Calculated properties

* nitrogen-on-oxygen substitutional defect in amorphous indium-gallium-zinc oxide (In:Ga:Zn molar ratio of 2:3:1), charge -1, as a nitride ion, with N bonded to Ga at 1.88 Å, Zn at 1.90 Å, Zn at 1.92 Å, In at 2.10 Å: r2SCAN meta-GGA (remark: a learned potential made the glass) harmonic wavenumber of the highest localised defect vibration (host immobilised) 709 cm-1, q<sub>Bader</sub> of that N -1.55 e